Relaxed structures from a DFT study of these cases:
- C on O's site with added H near the interface of amorphous SiO2 on amorphous InGaZnO4
- C on O's site near the interface of amorphous SiO2 on amorphous InGaZnO4

They can include metastable forms and reference structures, such as a clean host or a free molecule. Learned potentials proposed many of the starting structures, and made any amorphous part.

A periodic cell (CGa20HIn20O149Si35Zn20, charge +7), relaxed in HSE06:
246
Lattice="11 0 0 0 11 0 0 0 26.3236" pbc="T T T"
Si 9.302 9.956 0.036
Zn 0.714 5.588 0.107
O 6.662 1.768 0.207
Zn 8.682 2.045 0.247
O 7.652 9.886 0.341
O 9.803 0.459 0.39
O 1.835 2.212 0.437
O 4.61 3.615 0.473
O 1.848 7.284 0.494
O 4.501 10.321 0.453
Ga 6.238 0.072 0.675
O 1.814 10.234 0.669
In 5.52 5.613 0.84
O 9.83 5.829 0.764
O 10.193 9 1.012
O 6.971 7.222 1.241
In 0.622 0.793 1.403
Zn 2.858 3.51 1.563
Ga 1.082 8.584 1.6
O 9.084 3.198 1.743
O 1.216 4.645 1.825
In 9.118 7.367 1.802
Zn 4.362 9.635 2.353
O 6.155 0.086 2.523
Ga 10.688 3.715 2.46
O 4.519 5.633 2.617
O 2.558 8.743 2.786
O 0.092 7.468 2.861
O 0.266 2.019 2.988
Zn 7.923 2.694 3.11
O 6.106 3.171 3.106
O 3.16 2.639 3.26
Zn 6.729 7.567 3.27
O 0.362 10.324 3.298
Zn 3.6 7.144 3.41
In 4.908 1.562 3.516
Zn 0.95 5.817 3.523
O 8.466 8.609 3.481
O 5.101 8.39 3.742
Zn 7.584 10.405 3.708
Ga 5.57 4.754 3.86
O 3.829 10.805 3.855
O 10.474 4.644 4.033
O 7.027 5.876 4.124
Ga 2.107 10.209 4.052
O 8.417 1.14 4.234
In 10.423 8.607 4.477
In 10.55 0.88 4.607
O 2.449 6.294 4.737
Ga 2.565 2.342 4.972
Zn 4.949 9.634 5.235
O 1.613 0.779 5.272
O 4.696 4.789 5.485
O 1.661 9.199 5.535
O 4.329 1.958 5.615
O 6.838 10.14 5.553
O 7.003 3.536 5.704
Zn 10.769 3.946 5.791
O 0.064 7.091 5.843
O 1.802 3.704 5.979
In 7.673 5.507 6.026
O 9.73 9.924 5.968
Ga 1.835 7.492 6.068
In 7.979 1.832 6.245
O 10.045 2.143 6.183
Ga 3.053 5.071 6.257
Ga 8.036 9.14 6.448
Ga 5.284 3.328 6.537
O 8.537 7.381 6.633
O 4.019 10.091 6.816
O 9.444 4.841 7.017
In 1.987 10.646 7.174
Ga 10.115 6.54 7.291
O 2.744 6.558 7.337
O 6.129 1.803 7.426
Ga 4.702 0.607 7.53
O 3.883 3.934 7.821
O 6.609 5.248 7.878
Zn 10.43 9.826 7.911
O 6.659 8.517 8.094
O 0.357 0.42 8.224
O 3.044 1.221 8.159
Zn 10.395 2.021 8.182
O 8.413 9.771 8.325
O 8.407 2.316 8.432
O 1.229 8.934 8.373
Ga 2.441 2.904 8.543
O 0.66 3.422 8.775
Ga 7.729 4.086 8.823
O 0.155 6.386 8.793
Zn 5.817 6.834 8.776
C 7.441 9.111 8.897
O 5.626 0.062 9.088
Ga 6.833 1.486 9.31
In 2.224 7.169 9.316
O 4.301 7.855 9.641
Zn 4.702 4.155 9.738
Ga 10.763 4.807 9.657
O 6.424 3.231 9.946
O 8.899 4.971 9.93
O 7.289 9.07 10.146
Zn 1.03 9.677 10.243
O 3.138 2.969 10.324
In 4.764 9.734 10.419
O 3.434 5.608 10.458
O 6.264 6.235 10.625
O 10.378 10.525 10.753
O 7.525 0.809 11.005
O 2.769 10.22 10.988
O 1.443 7.95 11.189
H 6.626 0.525 11.319
O 0.495 5.009 11.333
Ga 7.95 5.916 11.297
In 2.948 1.205 11.361
Ga 4.647 6.752 11.383
O 9.669 2.554 11.501
Zn 2.338 4.333 11.517
In 8.816 9.531 11.621
O 5.057 0.556 11.653
O 9.002 7.335 11.794
Ga 10.576 1.007 11.915
O 1.185 1.816 12.19
In 7.745 2.633 12.181
O 4.74 8.491 12.23
In 0.186 6.859 12.465
O 7.563 4.67 12.585
Zn 10.608 3.828 12.678
O 4.434 5.718 13.043
In 2.671 8.89 13.011
O 5.804 2.591 13.121
Si 5.072 1.131 13.204
O 7.581 9.449 13.264
O 9.844 10.952 13.296
O 3.51 1.353 13.463
O 2.348 4.213 13.489
O 2.119 6.88 13.56
O 10.146 5.49 13.688
O 10.399 8.429 13.66
Ga 5.748 9.037 13.824
O 1.334 10.217 13.796
In 5.945 4.524 13.893
Zn 8.539 7.761 13.859
Si 3.039 5.616 13.985
O 5.838 0.032 14.068
O 8.244 1.994 14.206
Si 10.81 9.915 14.171
In 1.817 2.211 14.31
O 10.791 2.69 14.25
Zn 7.78 0.12 14.427
O 6.568 7.443 14.454
O 4.053 9.065 14.697
Si 9.457 2.535 15.164
Si 9.794 5.415 15.279
O 3.562 5.546 15.49
O 8.668 6.603 15.546
O 9.087 4.023 15.661
O 6.454 5.093 15.694
O 10.299 10.047 15.697
Si 7.007 6.579 15.791
O 0.147 5.668 16.076
O 1.993 1.937 16.235
Si 4.016 9.511 16.298
O 9.737 1.513 16.363
O 5.428 10.262 16.52
O 7.899 10.725 16.512
O 2.758 10.434 16.618
Si 9.522 10.967 16.78
O 4.395 3.53 16.877
Si 3.658 4.962 17.028
O 6.607 7.329 17.128
O 4.096 8.21 17.224
Si 2.446 0.877 17.335
Si 6.508 0.029 17.414
O 6.255 1.624 17.38
O 2.146 4.866 17.573
Si 0.645 5.464 17.608
Si 4.947 2.432 17.941
O 4.563 5.869 18.012
Si 5.223 7.339 17.998
O 3.789 1.33 18.127
O 10.622 4.458 18.341
O 0.611 6.934 18.266
O 9.927 10.637 18.274
O 1.298 0.692 18.43
O 6.575 10.438 18.905
Si 10.89 0.612 19.179
O 10.07 1.996 19.219
O 5.349 3.169 19.31
O 5.726 7.96 19.402
Si 10.348 3.521 19.629
Si 1.118 7.343 19.736
O 2.601 7.987 19.659
Si 5.862 9.475 20.006
O 4.327 9.869 20.329
O 3.131 4.157 20.351
O 0.673 3.467 20.543
O 9.07 4.087 20.472
O 0.15 8.416 20.45
O 0.138 0.026 20.646
Si 4.693 3.879 20.59
O 1.195 6.007 20.627
O 5.363 5.331 20.89
Si 3.312 8.749 20.899
Si 1.732 4.553 21.026
O 6.62 9.542 21.42
Si 0.599 9.673 21.376
O 2.173 9.538 21.725
O 4.031 7.592 21.812
O 4.858 2.912 21.878
Si 8.744 3.873 22.029
Si 5.003 6.337 22.096
O 7.442 2.982 22.314
O 1.878 4.582 22.641
O 6.397 6.925 22.645
O 10.077 3.245 22.694
O 8.852 7.961 22.749
O 6.037 0.763 22.786
Si 6.039 2.36 22.812
O 8.529 5.293 22.845
O 10.866 9.652 22.807
Si 6.741 10.319 22.84
O 8.345 10.56 23.011
Si 7.896 6.745 23.141
O 4.352 5.398 23.283
Si 9.392 9.384 23.311
Si 2.93 4.841 23.804
O 6.166 9.535 24.148
Si 10.544 3.216 24.22
O 5.712 2.831 24.347
O 0.675 2.072 24.438
O 2.93 3.447 24.669
O 2.473 6.077 24.81
O 7.793 6.745 24.8
O 10.927 4.664 24.884
O 9.5 9.304 24.934
O 2.926 0.679 25.011
O 9.117 2.974 25.016
Si 2.127 2.12 25.147
O 2.99 8.911 25.081
In 8.804 5.027 25.511
Si 2.997 7.377 25.637
In 6.508 8.191 25.587
Si 5.881 3.103 25.901
Si 3.055 10.323 25.879
O 4.58 7.155 26.081
O 6.888 4.383 26.177

A periodic cell (CGa20HIn20O149Si35Zn20, charge +7), relaxed in HSE06:
246
Lattice="11 0 0 0 11 0 0 0 26.3236" pbc="T T T"
Si 9.298 9.968 0.036
Zn 0.712 5.598 0.107
O 6.657 1.777 0.212
Zn 8.674 2.058 0.26
O 7.647 9.895 0.339
O 9.798 0.47 0.395
O 1.841 2.222 0.44
O 4.607 3.625 0.473
O 1.845 7.296 0.493
O 4.499 10.33 0.451
Ga 6.236 0.082 0.682
O 1.811 10.244 0.667
In 5.517 5.622 0.837
O 9.826 5.83 0.769
O 10.188 9.007 1.008
O 6.968 7.229 1.239
In 0.621 0.805 1.399
Zn 2.855 3.524 1.57
Ga 1.074 8.594 1.598
O 9.067 3.206 1.759
O 1.211 4.657 1.825
In 9.113 7.375 1.8
Zn 4.347 9.643 2.345
O 6.15 0.094 2.529
Ga 10.677 3.732 2.456
O 4.506 5.638 2.61
O 2.545 8.752 2.788
O 0.083 7.479 2.86
O 0.262 2.036 2.981
Zn 7.911 2.704 3.133
O 6.093 3.179 3.101
O 3.158 2.659 3.272
Zn 6.725 7.572 3.268
O 0.351 10.34 3.292
Zn 3.588 7.15 3.401
In 4.901 1.569 3.518
Zn 0.942 5.83 3.523
O 8.458 8.617 3.479
O 5.092 8.395 3.727
Zn 7.573 10.41 3.72
O 3.814 10.818 3.842
Ga 5.557 4.761 3.855
O 10.468 4.658 4.03
O 7.013 5.882 4.126
Ga 2.093 10.221 4.054
O 8.401 1.145 4.252
In 10.414 8.616 4.478
In 10.536 0.897 4.592
O 2.442 6.307 4.738
Ga 2.557 2.351 4.977
Zn 4.934 9.626 5.221
O 1.598 0.791 5.272
O 4.685 4.796 5.481
O 1.619 9.21 5.53
O 4.321 1.957 5.628
O 6.817 10.132 5.56
O 6.995 3.533 5.69
Zn 10.767 3.957 5.785
O 0.055 7.096 5.842
O 1.797 3.715 5.984
In 7.668 5.5 6.025
O 9.706 9.921 5.971
Ga 1.824 7.507 6.066
O 10.047 2.152 6.173
In 7.975 1.844 6.271
Ga 3.045 5.087 6.258
Ga 5.279 3.349 6.542
Ga 8.015 9.133 6.457
O 8.525 7.375 6.629
O 3.976 10.101 6.776
O 9.443 4.844 7.006
In 1.958 10.66 7.177
Ga 10.106 6.542 7.287
O 2.736 6.577 7.337
O 6.096 1.832 7.444
Ga 4.666 0.626 7.469
O 3.869 3.956 7.818
O 6.594 5.225 7.88
Zn 10.425 9.809 7.886
O 3.019 1.236 8.146
O 6.667 8.504 8.103
O 0.322 0.414 8.248
Zn 10.389 2.034 8.163
O 8.42 9.754 8.342
O 8.39 2.316 8.418
O 1.223 8.948 8.381
Ga 2.425 2.923 8.525
O 0.645 3.435 8.759
Ga 7.709 4.056 8.828
O 0.141 6.401 8.793
Zn 5.813 6.828 8.78
C 7.446 9.097 8.91
O 5.588 0.021 9.017
Ga 6.699 1.466 9.336
In 2.231 7.193 9.321
Ga 10.757 4.817 9.647
Zn 4.681 4.169 9.739
O 4.312 7.869 9.655
O 8.892 4.938 9.93
O 6.394 3.22 9.967
O 7.289 9.056 10.159
O 3.113 2.988 10.305
Zn 1.018 9.699 10.252
In 4.802 9.762 10.443
H 8.659 1.002 10.483
O 3.428 5.623 10.465
O 6.269 6.221 10.625
O 7.76 0.833 10.804
O 10.378 10.544 10.843
O 2.772 10.208 11.014
O 1.426 7.956 11.183
In 2.963 1.21 11.329
O 0.483 4.999 11.331
Ga 7.955 5.895 11.292
Ga 4.655 6.762 11.379
O 5.062 0.649 11.539
Zn 2.332 4.338 11.515
O 9.685 2.493 11.551
In 8.825 9.475 11.642
O 9.017 7.305 11.796
Ga 10.63 0.985 12.07
O 1.228 1.821 12.212
In 7.736 2.6 12.176
O 4.763 8.495 12.23
In 0.205 6.846 12.472
O 7.591 4.648 12.582
Zn 10.602 3.823 12.682
O 4.457 5.72 13.043
In 2.683 8.908 12.999
Si 5.101 1.123 13.115
O 5.829 2.59 13.099
O 7.617 9.399 13.292
O 3.548 1.334 13.444
O 9.848 10.931 13.4
O 2.367 4.221 13.487
O 2.144 6.886 13.544
O 10.162 5.475 13.698
O 10.41 8.399 13.679
Ga 5.768 9.016 13.819
O 1.332 10.198 13.823
In 5.968 4.522 13.883
Zn 8.555 7.718 13.88
O 5.866 0.007 13.96
Si 3.062 5.624 13.982
O 8.251 1.982 14.207
O 10.813 2.649 14.23
Si 10.823 9.869 14.233
In 1.873 2.22 14.307
Zn 7.789 0.102 14.425
O 6.569 7.409 14.461
O 4.068 9.061 14.689
Si 9.482 2.501 15.156
Si 9.811 5.391 15.289
O 3.568 5.555 15.493
O 8.673 6.568 15.559
O 9.127 3.988 15.668
O 6.464 5.061 15.698
Si 7.011 6.55 15.8
O 10.327 9.969 15.765
O 0.161 5.669 16.081
O 2.011 1.951 16.235
O 9.775 1.468 16.342
Si 4.036 9.527 16.282
O 5.445 10.296 16.471
O 7.912 10.722 16.511
O 2.775 10.444 16.606
Si 9.537 10.937 16.798
O 4.399 3.537 16.884
Si 3.662 4.968 17.031
O 6.623 7.309 17.134
O 4.132 8.241 17.228
Si 2.456 0.882 17.329
Si 6.517 0.039 17.401
O 6.266 1.634 17.385
O 2.153 4.872 17.581
Si 0.654 5.474 17.615
Si 4.954 2.437 17.944
O 4.562 5.882 18.013
Si 5.238 7.344 18.001
O 3.797 1.331 18.129
O 0.621 6.948 18.265
O 9.915 10.643 18.306
O 1.296 0.688 18.41
O 10.626 4.477 18.351
O 6.567 10.432 18.885
Si 10.899 0.623 19.183
O 10.084 2.01 19.216
O 5.35 3.174 19.315
O 5.74 7.958 19.408
Si 10.353 3.534 19.636
Si 1.123 7.358 19.735
O 2.61 7.995 19.661
Si 5.868 9.478 20.002
O 4.335 9.872 20.33
O 3.134 4.177 20.353
O 0.159 8.438 20.445
O 9.072 4.093 20.478
O 0.676 3.481 20.552
Si 4.694 3.887 20.593
O 1.192 6.022 20.628
O 0.165 0.05 20.652
O 5.371 5.336 20.895
Si 3.32 8.754 20.902
Si 1.735 4.57 21.029
O 6.633 9.553 21.41
Si 0.611 9.689 21.378
O 2.183 9.543 21.731
O 4.037 7.597 21.815
O 4.853 2.92 21.881
Si 8.743 3.881 22.035
Si 5.01 6.343 22.1
O 7.437 2.997 22.32
O 1.883 4.601 22.642
O 6.404 6.934 22.646
O 10.073 3.248 22.701
O 8.86 7.972 22.749
O 6.04 0.77 22.776
Si 6.035 2.368 22.813
O 10.872 9.665 22.805
Si 6.747 10.329 22.833
O 8.534 5.302 22.852
O 8.351 10.573 23.003
Si 7.903 6.757 23.144
O 4.359 5.406 23.288
Si 9.397 9.397 23.309
Si 2.934 4.852 23.806
O 6.171 9.541 24.138
Si 10.543 3.224 24.227
O 0.676 2.082 24.445
O 5.705 2.828 24.35
O 2.931 3.457 24.669
O 2.476 6.088 24.811
O 7.799 6.76 24.802
O 10.926 4.675 24.884
O 9.5 9.323 24.931
O 2.927 0.69 25.009
O 9.12 2.982 25.028
Si 2.13 2.131 25.15
O 2.988 8.922 25.078
In 8.801 5.037 25.51
Si 2.996 7.389 25.638
In 6.505 8.203 25.584
Si 5.877 3.11 25.902
Si 3.053 10.333 25.877
O 4.579 7.169 26.081
O 6.883 4.393 26.17

A periodic cell (CGa20HIn20O149Si35Zn20, charge +5), relaxed in HSE06:
246
Lattice="11 0 0 0 11 0 0 0 26.3236" pbc="T T T"
Si 9.343 10.089 0.13
Zn 0.567 5.635 0.324
O 6.677 1.806 0.375
O 7.675 9.987 0.351
O 4.598 10.249 0.426
O 4.603 3.659 0.543
O 1.681 7.346 0.52
Zn 8.725 2.138 0.567
O 1.885 2.31 0.602
O 9.887 0.532 0.653
O 1.843 10.252 0.706
In 5.467 5.686 0.8
O 9.653 5.85 0.824
Ga 6.261 0.11 0.856
O 10.116 8.983 1.047
O 6.8 7.339 1.278
In 0.81 0.813 1.623
Zn 2.868 3.656 1.716
In 8.935 7.429 1.792
Ga 0.947 8.635 1.758
O 1.113 4.681 2.026
O 9.13 3.051 2.185
Zn 4.351 9.648 2.461
O 4.438 5.641 2.581
O 6.071 10.95 2.686
Ga 10.704 3.684 2.776
O 2.537 8.616 2.794
O 10.895 7.452 2.997
O 6.079 3.046 3.067
O 3.341 0.169 3.164
O 0.477 10.292 3.154
O 0.569 2.071 3.395
Zn 6.507 7.464 3.369
O 3.291 2.995 3.492
Zn 3.526 7.1 3.494
O 8.219 8.506 3.531
In 4.822 1.522 3.598
Zn 7.886 2.711 3.612
Ga 5.411 4.598 3.745
Zn 0.827 5.877 3.783
O 6.953 5.694 4.004
O 4.991 8.446 3.954
Ga 2.149 10.082 4.037
Zn 7.449 10.31 3.971
O 8.502 0.935 4.287
O 10.437 4.587 4.349
In 10.543 0.558 4.714
Ga 2.091 2.293 4.665
In 9.922 8.184 4.714
O 2.455 6.195 4.829
O 1.692 0.566 5.334
O 4.777 4.635 5.46
O 7.224 3.173 5.644
O 2.59 9.041 5.555
O 4.602 1.755 5.674
In 7.59 5.358 5.907
O 0.157 6.938 5.887
Zn 4.634 8.769 5.899
O 10.254 9.81 5.88
Zn 10.673 3.642 6.029
O 7.168 10.264 5.97
O 1.77 3.514 6.053
Ga 3.083 4.897 6.18
Ga 1.877 7.465 6.297
In 7.98 1.328 6.414
O 10.101 1.803 6.367
O 8.641 7.291 6.401
Ga 5.495 3.3 6.594
O 5.909 7.548 6.746
Ga 7.355 8.667 6.857
O 9.286 4.694 7.094
Ga 4.567 0.777 7.246
In 2.053 10.477 7.199
Ga 10.116 6.337 7.271
O 2.83 6.298 7.378
O 4.282 9.995 7.466
O 6.129 1.613 7.694
O 6.545 4.801 7.671
Zn 10.535 9.419 7.745
O 3.947 3.803 7.77
O 1.376 8.547 7.888
O 2.924 1.194 8.007
Zn 10.432 1.613 8.388
Ga 2.401 2.895 8.394
Zn 5.579 6.604 8.42
O 8.459 2.052 8.509
O 0.445 10.96 8.504
Ga 7.894 3.882 8.649
O 0.58 3.228 8.743
O 0.175 6.162 8.73
C 7.859 8.996 8.758
O 9.109 8.931 9.041
In 2.179 6.982 9.305
O 4.241 7.693 9.445
Ga 6.623 1.471 9.525
Zn 4.748 4.074 9.731
Ga 10.743 4.625 9.672
O 7.078 9.223 9.716
O 6.553 3.285 9.927
O 8.893 4.869 9.862
In 4.622 9.602 9.85
O 5.05 0.566 10.021
O 3.12 2.969 10.179
Zn 0.979 9.871 10.236
O 6.269 6.245 10.349
O 3.479 5.554 10.475
O 1.281 8.014 10.919
O 2.812 10.175 10.911
O 7.584 0.684 10.994
O 10.398 10.646 10.957
In 3.221 1.18 11.168
Ga 7.891 5.867 11.16
O 0.54 5.018 11.279
Ga 4.732 6.714 11.322
In 8.796 9.461 11.293
H 6.847 0.362 11.54
O 9.742 2.615 11.476
Zn 2.359 4.248 11.466
O 8.964 7.289 11.658
In 7.764 2.732 11.997
O 4.794 8.516 12.011
Ga 10.645 1.103 12.082
O 1.354 1.783 12.073
O 5.725 2.468 12.325
In 0.218 6.934 12.354
O 7.52 4.734 12.557
Zn 10.615 3.939 12.665
In 2.775 9.007 12.88
O 4.561 5.743 13.03
O 7.666 9.477 12.987
O 3.634 1.145 13.205
O 2.228 6.942 13.332
O 2.432 4.253 13.412
O 9.909 0.1 13.502
O 10.39 8.479 13.548
O 5.994 0.141 13.587
Si 5.171 1.551 13.576
Ga 5.815 9.165 13.554
O 10.244 5.586 13.659
Zn 8.534 7.784 13.669
O 1.359 10.185 13.762
Si 3.122 5.676 13.88
In 5.938 4.306 13.962
O 8.237 2.127 14.07
In 1.972 2.191 14.108
O 10.86 2.684 14.109
Zn 7.912 0.175 14.16
Si 10.836 9.914 14.176
O 6.616 7.667 14.38
O 4.149 9.238 14.528
O 5.218 2.572 14.79
Si 9.506 2.573 15.018
Si 9.801 5.501 15.229
O 3.46 5.651 15.446
O 8.667 6.679 15.428
O 9.162 4.061 15.55
O 6.417 5.284 15.611
Si 7.004 6.736 15.674
O 10.355 9.971 15.73
O 2.094 2.107 16.06
O 0.083 5.771 16.131
Si 4.097 9.742 16.11
O 9.802 1.534 16.205
O 5.448 10.613 16.263
O 2.792 10.603 16.441
O 7.925 10.836 16.416
Si 9.551 0.008 16.688
O 4.405 3.749 17.043
Si 3.609 5.131 17.004
O 6.649 7.475 17.043
O 4.225 8.515 17.125
Si 2.486 1.04 17.179
Si 6.536 0.205 17.287
O 6.329 1.796 17.435
O 2.11 4.987 17.593
Si 0.603 5.559 17.645
O 4.475 6.136 17.925
Si 5.26 7.532 17.89
O 3.811 1.437 18.028
Si 4.976 2.558 17.955
O 1.28 0.886 18.23
O 9.926 10.77 18.214
O 0.587 7.029 18.31
O 10.6 4.576 18.45
O 6.508 10.506 18.742
Si 10.932 0.731 19.077
O 10.088 2.098 19.245
O 5.742 8.066 19.34
O 5.352 3.151 19.413
Si 10.333 3.61 19.718
O 2.617 8.078 19.66
Si 1.144 7.413 19.762
Si 5.872 9.586 19.918
O 4.348 9.955 20.329
O 3.111 4.133 20.387
O 0.28 0.095 20.507
O 0.169 8.469 20.494
O 9.078 4.145 20.633
O 1.263 6.074 20.649
O 0.637 3.55 20.658
Si 4.676 3.898 20.652
O 5.305 5.375 20.91
Si 3.344 8.828 20.9
Si 1.748 4.61 21.078
O 6.683 9.681 21.308
Si 0.634 9.771 21.342
O 2.199 9.607 21.734
O 4.067 7.673 21.814
O 4.852 3.004 21.995
Si 5.013 6.401 22.115
Si 8.757 3.945 22.194
O 7.427 3.096 22.476
O 6.458 6.962 22.566
O 1.917 4.652 22.686
O 10.853 9.829 22.742
O 6.035 0.82 22.774
Si 6.746 10.375 22.78
Si 6.026 2.411 22.913
O 10.05 3.283 22.897
O 8.901 8.056 22.924
O 8.56 5.378 23.048
O 8.335 10.647 23.003
Si 7.884 6.865 23.249
O 4.37 5.503 23.348
Si 9.428 9.537 23.364
Si 2.94 4.928 23.87
O 6.161 9.502 24.017
Si 10.544 3.244 24.424
O 5.702 2.782 24.474
O 0.704 2.127 24.615
O 2.93 3.539 24.758
O 2.43 6.161 24.826
O 7.655 6.868 24.889
O 10.917 4.718 25.023
O 9.635 9.618 24.971
O 2.94 8.971 25.106
O 2.983 0.773 25.155
Si 2.17 2.204 25.3
O 9.147 2.984 25.262
In 8.741 5.097 25.485
In 6.337 8.357 25.646
Si 2.87 7.449 25.698
Si 5.891 3.107 26.022
Si 3.081 10.357 25.951
O 4.462 7.227 26.139
O 6.875 4.42 26.229

A periodic cell (CGa20HIn20O149Si35Zn20, charge +5), relaxed in HSE06:
246
Lattice="11 0 0 0 11 0 0 0 26.3236" pbc="T T T"
Si 9.355 10.054 0.026
Zn 0.763 5.714 0.14
O 6.716 1.87 0.29
Zn 8.749 2.127 0.291
O 7.701 9.986 0.319
O 9.864 0.553 0.389
O 4.576 10.397 0.447
O 1.913 2.3 0.457
O 4.634 3.709 0.513
O 1.855 7.423 0.494
O 1.884 10.328 0.623
Ga 6.284 0.16 0.708
O 9.884 5.968 0.775
In 5.528 5.702 0.939
O 10.218 9.091 1.006
O 6.984 7.311 1.289
In 0.703 0.878 1.416
Zn 2.902 3.574 1.645
O 9.13 3.392 1.7
Ga 1.151 8.758 1.661
O 1.276 4.753 1.849
In 9.152 7.481 1.82
Zn 4.514 9.691 2.439
Ga 10.729 3.841 2.483
O 6.186 0.086 2.551
O 4.535 5.688 2.722
O 2.714 8.809 2.756
O 0.15 7.595 2.889
O 0.305 2.147 2.971
Zn 7.954 2.825 3.048
O 6.116 3.222 3.097
O 0.586 10.407 3.075
O 3.21 2.641 3.301
Zn 6.796 7.603 3.426
Zn 1.01 5.939 3.544
Zn 3.614 7.211 3.549
O 8.498 8.662 3.475
Zn 7.778 10.502 3.61
In 4.98 1.606 3.657
Ga 5.603 4.771 3.939
O 5.158 8.409 3.88
O 8.531 1.248 4.012
O 10.494 4.815 4.023
Ga 2.2 10.276 4.028
O 3.947 10.83 3.978
O 7.083 5.879 4.191
In 10.47 8.684 4.498
In 10.618 0.993 4.578
O 2.382 6.438 4.842
Ga 2.596 2.405 5.029
O 1.663 0.816 5.258
Zn 4.865 9.56 5.382
O 1.759 9.214 5.476
O 6.865 10.159 5.49
O 4.738 4.852 5.571
O 9.932 10.266 5.623
O 4.343 2.063 5.703
O 6.995 3.524 5.705
Zn 10.694 4.17 5.809
O 1.779 3.794 5.938
O 10.946 7.313 6.072
In 8.078 1.887 6.187
O 10.128 2.336 6.155
Ga 3.027 5.145 6.184
In 7.453 5.571 6.191
Ga 1.758 7.635 6.395
C 7.395 10.842 6.41
Ga 5.327 3.407 6.731
O 9.328 5.201 7.033
O 4.084 10.136 6.981
In 1.925 10.596 7.146
O 6.653 7.303 7.166
O 2.785 6.497 7.381
Zn 10.142 9.811 7.509
Ga 10.171 6.732 7.64
O 7.481 10.374 7.6
Ga 4.526 0.717 7.749
O 5.96 1.841 7.674
O 3.838 3.952 7.932
O 6.436 4.735 7.959
O 2.802 1.235 8.146
Zn 10.436 1.886 8.127
O 0.206 0.164 8.206
O 9.285 8.257 8.209
Ga 7.476 8.551 8.15
O 1.5 8.739 8.223
O 8.456 2.214 8.394
Ga 2.426 2.958 8.603
Zn 5.649 6.475 8.655
O 0.623 3.283 8.83
Ga 7.788 3.884 8.895
O 0.36 6.168 8.899
Ga 6.808 1.33 9.311
In 2.32 6.986 9.4
O 5.167 0.305 9.527
O 4.347 7.595 9.524
Ga 10.792 4.654 9.75
Zn 4.831 4 9.849
O 6.973 8.8 9.876
O 8.931 4.85 9.957
O 6.596 3.063 10.108
Zn 1.012 9.52 10.074
In 4.92 9.392 10.247
O 3.217 2.862 10.356
O 3.468 5.472 10.597
O 6.242 5.941 10.589
O 7.684 0.415 10.733
O 10.386 10.27 10.807
O 2.935 10.022 10.923
In 8.589 9.284 11.136
In 3.116 1.013 11.203
O 1.45 7.88 11.176
H 6.892 0.348 11.307
Ga 7.917 5.731 11.347
O 0.537 4.85 11.407
O 9.67 2.367 11.503
Ga 4.737 6.52 11.511
Zn 2.384 4.17 11.594
O 8.973 7.175 11.742
Ga 10.579 0.791 11.902
In 7.694 2.498 12.041
O 1.26 1.541 12.062
O 5.834 1.576 12.109
O 4.807 8.328 12.179
In 0.248 6.758 12.48
Zn 10.563 3.694 12.676
O 7.508 4.49 12.656
In 2.719 8.815 12.937
O 7.599 9.38 12.961
O 3.605 0.929 13.234
O 4.58 5.561 13.169
O 9.908 10.895 13.417
O 2.451 4.049 13.526
O 2.23 6.731 13.481
Si 5.179 1.243 13.557
O 10.162 5.396 13.663
Zn 8.572 7.769 13.722
O 10.454 8.285 13.703
Ga 5.798 9.001 13.752
O 1.372 10.079 13.829
Si 3.125 5.472 14.008
O 5.926 10.884 14.044
In 1.898 1.927 14.12
O 8.237 1.95 14.114
Zn 7.918 0.009 14.162
O 10.858 2.559 14.196
In 6.041 4.297 14.167
Si 10.842 9.782 14.201
O 5.284 2.501 14.517
O 6.723 7.554 14.515
O 4.091 8.994 14.653
Si 9.489 2.437 15.067
Si 9.827 5.344 15.257
O 3.544 5.506 15.549
O 9.127 3.929 15.589
O 8.763 6.567 15.558
O 10.327 9.899 15.738
O 6.5 5.215 15.827
Si 7.126 6.659 15.84
O 2.178 1.866 16.055
O 0.19 5.566 16.061
Si 4.05 9.474 16.242
O 9.754 1.417 16.273
O 5.399 10.31 16.503
O 7.904 10.664 16.482
O 2.764 10.355 16.593
Si 9.52 10.886 16.737
O 4.423 3.551 17.016
Si 3.688 4.971 17.09
Si 2.499 0.842 17.231
O 6.714 7.414 17.182
O 4.174 8.196 17.198
Si 6.535 0.016 17.373
O 6.298 1.612 17.435
Si 0.666 5.45 17.604
O 2.179 4.892 17.667
Si 4.97 2.389 17.986
O 4.62 5.895 18.043
Si 5.299 7.354 18
O 3.802 1.28 18.099
O 0.597 6.942 18.226
O 1.272 0.765 18.258
O 9.922 10.645 18.257
O 10.637 4.473 18.371
O 6.598 10.409 18.869
Si 10.921 0.632 19.094
O 10.102 2.012 19.22
O 5.348 3.058 19.407
O 5.744 7.962 19.434
O 2.603 8.011 19.605
Si 10.372 3.53 19.653
Si 1.124 7.358 19.685
Si 5.877 9.495 19.991
O 4.335 9.883 20.3
O 3.159 4.161 20.41
O 0.157 8.427 20.412
O 0.262 0.044 20.545
O 9.09 4.082 20.5
O 0.692 3.495 20.581
Si 4.717 3.855 20.642
O 1.221 6.03 20.588
O 5.41 5.307 20.902
Si 3.33 8.746 20.851
Si 1.753 4.591 21.044
Si 0.63 9.69 21.318
O 6.615 9.611 21.415
O 2.191 9.51 21.703
O 4.054 7.586 21.752
O 4.875 2.945 21.973
Si 8.771 3.913 22.065
Si 5.045 6.355 22.073
O 7.474 3.015 22.37
O 6.434 6.964 22.611
O 10.115 3.313 22.736
O 1.892 4.689 22.66
O 10.871 9.724 22.733
O 8.554 5.349 22.841
O 8.88 8.012 22.777
Si 6.757 10.353 22.85
O 6.058 0.803 22.866
Si 6.073 2.402 22.889
O 8.361 10.611 22.988
Si 7.917 6.794 23.159
O 4.385 5.462 23.287
Si 9.421 9.45 23.298
Si 2.957 4.933 23.82
O 6.213 9.524 24.135
Si 10.581 3.305 24.265
O 5.771 2.888 24.422
O 0.719 2.164 24.481
O 2.973 3.535 24.671
O 2.515 6.171 24.829
O 7.803 6.793 24.814
O 10.959 4.748 24.931
O 9.574 9.422 24.915
O 2.999 0.775 25.006
O 9.145 3.06 25.044
O 3.078 8.994 25.067
Si 2.187 2.207 25.169
In 8.831 5.098 25.593
In 6.53 8.248 25.643
Si 3.029 7.476 25.666
Si 3.136 10.408 25.872
Si 5.922 3.196 25.974
O 4.602 7.222 26.132
O 6.909 4.487 26.245
